DFT-r2SCAN run on P42/nmc tetragonal Hf0.5Zr0.5O2, Gd on 18.8% of cation sites, compensating O vacancies on 4.69% of O sites, stress-free, one quasi-random Hf13Zr13Gd6O61 cell (remark: not checked against measurements; the tetragonal cell is distorted, and is tetragonal only on average; nearer to cubic than to tetragonal) finished: mean optical dielectric constant = 4.74
DFT-PBEsol run on P42/nmc tetragonal ZrO2, Y on 6.25% of cation sites, compensating O vacancies on 1.56% of O sites, clamped to the polar phase's (111) plane at 0% biaxial strain, in its own lowest orientation, one quasi-random Zr30Y2O63 cell (remark: not checked against measurements) finished: mean optical dielectric constant = 5.49
r²SCAN+rVV10 run on tetragonal P42/nmc HfO2 with Ta substituting 12.5% of the cation sites and N substituting 6.25% of the anion sites, stress-free, one quasi-random Hf28Ta4O60N4 cell (remark: not checked against measurements; the tetragonal cell is distorted, and is tetragonal only on average) finished: mean optical dielectric constant = 5.01
DFT-HSE06 run on C-doped polar orthorhombic Hf0.5Zr0.5O2 (Pca2₁) with C on 12.5% of cation sites, stress-free, one quasi-random Hf14Zr14C4O64 cell (remark: not checked against measurements) finished: mean optical dielectric constant = 4.24
r²SCAN+rVV10 run on polar Pca2₁ phase of Hf0.5Zr0.5O2 with 6.25 cat.% Co and compensating vacancies on 3.12% of O sites, stress-free, one quasi-random Hf15Zr15Co2O62 cell (remark: not checked against measurements) finished: mean optical dielectric constant = 4.87
DFT-PBEsol run on monoclinic (P21/c) Hf0.5Zr0.5O2 with Nb on 6.25% of the cation sites and N on 3.12% of the anion sites, stress-free, one quasi-random Hf15Zr15Nb2O62N2 cell (remark: not checked against measurements) finished: mean optical dielectric constant = 5.36
r²SCAN+rVV10 run on polar Pca2₁ phase of Hf0.5Zr0.5O2 with 18.8 cat.% Ga and compensating vacancies on 4.69% of O sites, stress-free, one quasi-random Hf13Zr13Ga6O61 cell (remark: not checked against measurements) finished: mean optical dielectric constant = 4.69
DFT-HSE06 run on tetragonal (P42/nmc) ZrO2 with Al on 12.5% of the cation sites and F on 6.25% of the anion sites, stress-free, one quasi-random Zr28Al4O60F4 cell (remark: not checked against measurements; the tetragonal cell is distorted, and is tetragonal only on average) finished: mean optical dielectric constant = 4.41
DFT (LDA) run on Ti-doped tetragonal HfO2 (P42/nmc) with 6.25% of the cation sites substituted, clamped to the polar phase's (111) plane at -2% biaxial strain, in its own lowest orientation, one quasi-random Hf30Ti2O64 cell (remark: not checked against measurements; the tetragonal cell is distorted, and is tetragonal only on average) finished: mean optical dielectric constant = 5.15
DFT (LDA) run on Pca2₁ ZrO2 with Y on 3.12% and Ta on 3.12% of the cation sites, stress-free, one quasi-random Zr30YTaO64 cell (remark: not checked against measurements) finished: mean optical dielectric constant = 5.49
DFT-r2SCAN run on P42/nmc tetragonal ZrO2, Nd on 6.25% of cation sites, compensating O vacancies on 1.56% of O sites, stress-free, one quasi-random Zr30Nd2O63 cell (remark: not checked against measurements; the cell is held, and may deform if free) finished: mean optical dielectric constant = 5.02
DFT (LDA) run on Hf0.5Zr0.5O2 (polar orthorhombic, Pca2_1) co-doped with Al on 6.25% and Ge on 3.12% of cation sites, with charge-compensating vacancies on 1.56% of the O sublattice, stress-free, one quasi-random Zr15Hf14Al2GeO63 cell (remark: not checked against measurements) finished: mean optical dielectric constant = 5.20
r²SCAN+rVV10 run on monoclinic Hf0.5Zr0.5O2, space group P21/c, doped with bismuth (18.8% of cation sites) and containing 4.69% compensating oxygen vacancies, stress-free, one quasi-random Hf13Zr13Bi6O61 cell (remark: not checked against measurements) finished: mean optical dielectric constant = 4.96
DFT-PBEsol run on tetragonal (P42/nmc) ZrO2 with La on 12.5% of the cation sites and Nb on 12.5% of the cation sites, stress-free, one quasi-random Zr24La4Nb4O64 cell (remark: not checked against measurements; the tetragonal cell is distorted, and is tetragonal only on average) finished: mean optical dielectric constant = 5.61
DFT (LDA) run on monoclinic (P21/c) ZrO2 with Gd on 12.5% of the cation sites, Ce on 6.25% of the cation sites and compensating vacancies on 3.12% of the O sites, stress-free, one quasi-random Zr26Gd4Ce2O62 cell (remark: not checked against measurements) finished: mean optical dielectric constant = 5.24
DFT-PBEsol run on P42/nmc tetragonal HfO2, Sc on 18.8% of cation sites, compensating O vacancies on 4.69% of O sites, stress-free, one quasi-random Hf26Sc6O61 cell (remark: not checked against measurements; the tetragonal cell is distorted, and is tetragonal only on average; nearer to cubic than to tetragonal) finished: mean optical dielectric constant = 5.07
DFT-HSE06 run on tetragonal (P42/nmc) HfO2 with Ca on 6.25% of the cation sites and Mo on 6.25% of the cation sites, stress-free, one quasi-random Hf28Ca2Mo2O64 cell (remark: not checked against measurements; the tetragonal cell is distorted, and is tetragonal only on average; the cell is held, and may deform if free) finished: mean optical dielectric constant = 4.46
DFT-PBEsol run on Ge-doped tetragonal Hf0.5Zr0.5O2 (P42/nmc) with 6.25% of the cation sites substituted, clamped to the polar phase's (111) plane at -3% biaxial strain, in its own lowest orientation, one quasi-random Hf15Zr15Ge2O64 cell (remark: not checked against measurements; the tetragonal cell is distorted, and is tetragonal only on average) finished: mean optical dielectric constant = 5.14
r²SCAN+rVV10 run on undoped tetragonal Hf0.75Zr0.25O2 (P42/nmc) with charge-uncompensated vacancies on 4.69% of O sites, stress-free, one quasi-random Hf24Zr8O61 cell (remark: not checked against measurements) finished: mean optical dielectric constant = 5.48
DFT-r2SCAN run on monoclinic Hf0.5Zr0.5O2 (P21/c) alloyed with Ga and Ta at 12.5% and 12.5% of the metal sites, respectively, stress-free, one quasi-random Hf12Zr12Ga4Ta4O64 cell (remark: not checked against measurements) finished: mean optical dielectric constant = 4.75
DFT-r2SCAN run on molybdenum-doped tetragonal ZrO2 (P42/nmc), 12.5% of cation sites occupied by Mo, with compensating vacancies on 6.25% of cation sites, stress-free, one quasi-random Zr26Mo4O64 cell (remark: not checked against measurements; the tetragonal cell is distorted, and is tetragonal only on average) finished: mean optical dielectric constant = 5.16
r²SCAN+rVV10 run on polar orthorhombic (Pca21) ZrO2 with Ba on 6.25% of the cation sites and W on 6.25% of the cation sites, stress-free, one quasi-random Zr28Ba2W2O64 cell (remark: not checked against measurements) finished: mean optical dielectric constant = 5.08
DFT-r2SCAN run on non-centrosymmetric orthorhombic HfO2 (Pca2_1) with a cation-site Y fraction of 12.5%, a compensating O-site vacancy fraction of 3.12% and the dopants filling neighbouring cation sheets one at a time perpendicular to the a direction, stress-free, Hf28Y4O62 cell (remark: not checked against measurements) finished: mean optical dielectric constant = 4.57
DFT-HSE06 run on tetragonal (P42/nmc) HfO2 with Zr on 50% of the cation sites, with the dopants filling adjacent cation planes in turn, normal to the polar phase's c axis, stress-free, Hf16Zr16O64 cell (remark: not checked against measurements) finished: mean optical dielectric constant = 4.60